First-principles data

N-type conduction in monoclinic BaCaGaF7 [P2/c] was studied in HSE06 with spin–orbit coupling, where its Seebeck coefficient at 600 K and a carrier concentration of 1e+18 cm⁻³ equals -506 uV/K, its Seebeck coefficient at 600 K and a carrier concentration of 1e+19 cm⁻³ equals -310 uV/K and its Seebeck coefficient at 600 K and a carrier concentration of 1e+20 cm⁻³ equals -133 uV/K.
Within r²SCAN with spin–orbit coupling, n-type conduction in monoclinic Sc4Te5S [C2/m] (remark: The undoped crystal's own electrons and holes change the coefficient by 10 μV/K or more up to 10²⁰ per cm³ at 300 K, up to 10²¹ at 600 K and up to 10²¹ at 900 K, and the second set's often at heavier doping and lower temperature too. Those values, of which some even have their sign reversed, hang on the overlap, and on giving electrons and holes the same relaxation time. r2SCAN can close a real gap) is found to have a Seebeck coefficient at 600 K and a carrier concentration of 1e+18 cm⁻³ of 4 uV/K, a Seebeck coefficient at 600 K and a carrier concentration of 1e+19 cm⁻³ of 4 uV/K and a Seebeck coefficient at 600 K and a carrier concentration of 1e+20 cm⁻³ of 0 uV/K.
Within HSE06 with spin–orbit coupling, holes in GaS [P-6m2] is found to have a Seebeck coefficient at 600 K and a carrier concentration of 1e+21 cm⁻³ of 56 uV/K.
Within HSE06 with spin–orbit coupling, n-type conduction in rhombohedral Sb2Te3 [R-3m] is found to have a Seebeck coefficient at 600 K and a carrier concentration of 1e+18 cm⁻³ of -21 uV/K.